- near-interface O dangling bond backed by a single Si, SiO2 on Si0.75Ge0.25(110) strained to Si, 5.7 Å into the amorphous SiO2 from interface 1, total charge 0, reaction: O-H + H′2 → O-H′ + HH′: RPBE (remark: one path at one site in one model; the same calculation in HSE06 missed its lab check) energy of the initial state with respect to a lone neutral passivated site and a free H2 molecule 0.28 eV, ΔETS relative to a lone neutral passivated DB and H2 gas 2.95 eV, E_final − [E(isolated neutral passivated site) + E(H2, gas)] 0.28 eV
- a Si dangling bond (backed by three C) near the interface of SiO2 on 4H-SiC(11-20), 0.8 Å into the 4H-SiC from interface 1, total charge 0, reaction: Si-H + H′2 → Si-H′ + HH′: r2SCAN+rVV10 (remark: one path at one site in one model; an end point may not be fully relaxed; the same calculation in HSE06 missed its lab check) energy of the initial state with respect to a lone neutral passivated site and a free H2 molecule -0.09 eV, ΔETS relative to a lone neutral passivated DB and H2 gas 2.57 eV
- an O dangling bond (backed by two Al) near the interface of amorphous Al2O3 on monolayer WSe2, 1.3 Å into the amorphous Al2O3 from interface 1, total charge 0, reaction: O-H + H′2 → O-H′ + HH′: RPBE (remark: one path at one site in one model; not checked against measurements) energy of the initial state with respect to a lone neutral passivated site and a free H2 molecule 0.79 eV, ΔETS relative to a lone neutral passivated DB and H2 gas 1.60 eV, E_final − [E(isolated neutral passivated site) + E(H2, gas)] 0.79 eV